First-principles data

orthorhombic AlY$_{2}$Zn$_{3}$ in Fmmm was studied in r²SCAN, where its theoretical band-gap energy equals 0.00 eV. TiV6Mo2 in C2/m was studied in r²SCAN, where its theoretical band-gap energy equals 0.00 eV. Within r²SCAN, orthorhombic CoGaZn$_{2}$ in Pmmn is found to have a mass per unit volume of 8.42 g/cm³. trigonal F$_{6}$Hg$_{3}$MnO$_{2}$ in P$\bar{3}$m1 was studied in r²SCAN+U+rVV10 shifted to the HSE06 gap, where its long-wavelength refractive index equals 1.85, its ε$_{∞}$ equals 3.41, its real part of the complex refractive index at 589 nm equals 1.90, its optical birefringence (λ → ∞) equals 0.154, its birefringence at 589 nm equals 0.169 and its Abbe number V$_{d}$ equals 22. Ni5SiS2 in I4/mmm was studied in r²SCAN+rVV10, where its reflectivity (450 nm) equals 58 %, its reflectivity (550 nm) equals 59 %, its reflectivity (633 nm) equals 61 % and its reflectivity (650 nm) equals 60 %. Within HSE06, orthorhombic Am$_{2}$N$_{4}$U in Pbam is found to have a theoretical band-gap energy of 0.96 eV. Within r²SCAN+rVV10, tetragonal Br$_{2}$ISbYb$_{3}$ in P4/mmm is found to have an I quadrupolar coupling constant C$_{Q}$ (absolute value) of 259 MHz, a highest NQR transition frequency for I of 77.8 MHz, a V$_{zz}$(Br) of -12.7 ×10²¹ V/m², an electric field gradient asymmetry η at the bromine nucleus of 0.09, a Br quadrupolar coupling constant C$_{Q}$ (absolute value) of 94.7 MHz and a highest NQR transition frequency for Br of 47.4 MHz. Within r²SCAN+rVV10, monoclinic BaCl$_{6}$Sn in Cc is found to have a Sn–Cl nearest-neighbor distance of 2.41 angstrom and a Ba–Cl nearest-neighbor distance of 3.10 angstrom. Within r²SCAN, tetragonal Cr$_{2}$NPtV in P4/mmm is found to have a net magnetization of 0.00 μB per atom. monoclinic Co$_{7}$V$_{3}$ in C2/m was studied in r²SCAN, where its volume per atom equals 11.0 Å^3/atom. Co2ZnGa in I4/mmm was studied in r²SCAN, where its ΔH$_{f}$ equals -0.07 eV per atom. Within r²SCAN+rVV10, orthorhombic AuNaSe$_{3}$U in Cmcm is found to have a valence-band separation E$_{v1}$ − E$_{v2}$ within the VBM spin channel of 0.04 eV. Within r²SCAN+rVV10, triclinic Yb(IO$_{3}$)$_{3}$·2H$_{2}$O in P$\bar{1}$ is found to have a m(Yb) of 0.95 Bohr magnetons. Within r²SCAN, tetragonal Ca$_{2}$Ge$_{3}$MgPt$_{4}$ in P$\bar{4}$m2 is found to have a ΔH$_{f}$ of -0.88 eV per atom. Cs2NaCo(CN)6 in P21/c was studied in r²SCAN + SOC, where its spin splitting ΔE$_{VB}$ equals 0.00 meV, its valence-band spin-splitting strength α$_{v}$ equals 0.00 eV Å, its CB spin splitting equals 0.00 meV and its coefficient α of the linear-in-k spin splitting in the conduction band equals 0.00 eV Å. Recoil-free γ-ray resonance absorption by iridium-193 in tetragonal IrRh$_{3}$Zr$_{4}$ in I4/mmm was studied in r²SCAN, where its iridium isomer shift referenced to metallic iridium equals 2.15 mm/s.